Computed values

compound & space group & case & method & remark & energy of formation [eV per atom] & experiment \\
\hline
trigonal AgInPCl & P3m1, trigonal & - & revPBE & - & -0.39 & - \\
thortveitite-type Mg$_2$As$_2$O$_7$ & C2/m, monoclinic & - & DFT (PBE) & - & -1.79 & - \\
monoclinic Ge$_2$Si$_5$C$_5$ & Cm, monoclinic & - & DFT-LDA & doubtful: it includes the strain energy of another functional's geometry & 0.60 & - \\
rhombohedral Ag$_2$Cu$_3$NiSn$_2$ & R3m, rhombohedral & - & MACE-MPA-0 (machine-learned potential) & - & 0.08 & - \\
orthorhombic HfTi$_2$VS$_8$ & Pmmm, orthorhombic & - & r2SCAN meta-GGA & doubtful: it includes the strain energy of another functional's geometry & -1.33 & - \\
Sr4AlVO8 & C2/m & - & DFT (PBE) & - & -2.81 & - \\
orthorhombic ordered GaAs$_{0.6}$Sb$_{0.4}$ & Imm2, orthorhombic & - & SevenNet-0 (machine-learned potential) & - & -0.25 & - \\
trigonal Au$_4$Ga$_4$SSe$_7$ & P3m1, trigonal & - & DFT-LDA & doubtful: it includes the strain energy of another functional's geometry & 0.06 & - \\
SnZnSeTe & R3m & - & PET-OMAD-S (machine-learned potential) & - & -0.31 & - \\
cubic CsKSe & F$\bar{4}$3m, cubic & - & r2SCAN+D4 & - & -1.23 & - \\
Cd2SeTe & P-4m2 & - & PBE+D3(BJ) & doubtful: it includes the strain energy of another functional's geometry & -0.44 & - \\
rhombohedral SrTi$_2$SnO$_6$ & R32, rhombohedral & - & r2SCAN meta-GGA & doubtful: it includes the strain energy of another functional's geometry & -2.91 & - \\
CoCu & P4/nmm & - & PET-OMat-S (machine-learned potential) & - & 0.08 & - \\
hexagonal Co$_6$PtNi & P$\bar{6}$m2, hexagonal & - & PET-OMat-S (machine-learned potential) & - & -0.04 & - \\
tetragonal RhNi$_2$AgAl$_4$ & P4/mmm, tetragonal & - & DFT-LDA & - & -0.59 & - \\
GaB3N3Sb & Pmm2 & - & vdW-DF-C09 & - & -0.26 & - \\
trigonal InGaPAs & P3m1, trigonal & - & DFT (PBE) & - & -0.29 & - \\
monoclinic Y$_2$MnFeO$_6$ & P2$_1$/c, monoclinic & - & PBE+U & - & -2.95 & - \\
trigonal CdZn$_7$S$_6$Te$_2$ & P3m1, trigonal & - & PET-OMat-S (machine-learned potential) & - & -0.65 & - \\
ZrVAs$_2$Cl$_2$ & - & sheet & DFT-LDA & - & -0.78 & - \\
trigonal Ge$_2$Sb$_2$O$_5$ & P$\bar{3}$m1, trigonal & - & rev-vdW-DF2 & - & -0.93 & - \\
orthorhombic Cs$_2$HgTe$_2$ & Pbam, orthorhombic & - & PET-MAD-S 1.6+D3(BJ) (machine-learned potential) & - & -0.94 & - \\
Zr2NbN3 & P-3m1 & - & SevenNet-0 (machine-learned potential) & - & -1.47 & - \\
InAlO3 & Cm & - & DFT (PBEsol) & doubtful: it includes the strain energy of another functional's geometry & -2.22 & - \\
cubic CoSi & F$\bar{4}$3m, cubic & - & WC & - & 0.40 & CoSi (FeSi type, P213): formation enthalpy = -24 kcal/mol, or -0.52 eV/atom \\
trigonal Ag$_9$InSnBi & P3m1, trigonal & - & PET-MAD-S 1.6 (machine-learned potential) & - & 0.04 & - \\
orthorhombic TiVO$_4$ & Imm2, orthorhombic & - & DFT (PBE) & - & -2.66 & - \\
orthorhombic ZrNiSi$_2$ & Pmn2$_1$, orthorhombic & - & DFT (PBE) & - & -0.64 & - \\
Co4Ni4Ge3Si5 & Pm & - & DFT (PBE) & doubtful: it includes the strain energy of another functional's geometry & -0.38 & - \\
elpasolite Rb$_2$NaFeF$_6$ & - & - & PBE+U & - & -2.97 & - \\
tetragonal Zn$_4$GeSiO$_8$ & I$\bar{4}$, tetragonal & - & DFT (PBEsol) & - & -1.83 & - \\
Sr3GeSe4 & Pm-3m & - & DFT (PBEsol) & - & -1.54 & - \\